Simulation summary

Formula; Symmetry; System; Functional; Energy relative to the unstrained cell [meV/atom]; Uniaxial stress, positive in tension [GPa]
In2S3; Imm2; +2% uniaxial strain along [100], other dimensions held; PBEsol+D3(BJ); 1.825; 1.534